When Cr2TiTa2C5 (R3m) is calculated with MS-PBEl (remark: not the ground state), the near-Fermi-level density of states (DOS, window half-width ≈ 0.4 eV) is 0.320 states/eV per atom, the near-EF spin polarization is 28.56 % and the largest atomic spin magnetic moment is 2.344 μB.